Simulation summary

LDA gives the (010) surface of Sn2GeSi in P21/m (8.6 Å film, hydrogen-capped) a conduction band minimum below the vacuum level of 3.77 eV.
r2SCAN gives Cu_Fe in B2 AlFe (site fraction 1/16) (remark: doubtful: the cells may differ in a second way, such as a distortion that only some of them made, so their differences needn't come from the stated change) a mean distance between the dopant and its 8 nearest neighbours of 2.564 Å.